DFT results

Formula; Symmetry; Case; Method; Remark; Result
hexagonal AlN(01-12) slab; P63mc; wurtzite structure, 18.3 Å slab, with a stepped cut in a cell of 6.21 × 7.96 Å at 67°, on one of the slab's two faces, for the outermost N atom; r²SCAN; may depend on the slab's thickness; "net Bader charge -2.35 e; closest N-Al contact 1.783 Å"
cubic RuAl(100) slab; Pm-3m; 17.9 Å slab, cut between atomic planes 1.49 Å apart, with Ru outermost on one side and Al on the other, reconstructed in a cell of 4.22 × 4.22 Å, on the side cut with Al outermost, for the Ru atom 1.22 Å below the outermost atom; r²SCAN; r2SCAN probably overstates the clean faces' magnetism; "net Bader charge -2.63 e; closest Ru-Al contact 2.437 Å; local magnetic moment 0.00 Bohr magnetons"
TiC; Fm-3m; (110) surface, 15.3 Å slab, with a stepped cut in a cell of 4.33 × 6.12 Å, for the C atom 1.37 Å below the outermost atom; r²SCAN; -; "net Bader charge -1.68 e; closest C-Ti contact 1.984 Å"
cubic NiAl(211) slab; Pm-3m; 16.3 Å thick slab, stepped cleavage, 4.95 × 8.09 Å surface cell, Ni atom 0.18 Å below the topmost atom; r²SCAN; -; "net Bader charge -1.66 e; closest Ni-Al contact 2.302 Å"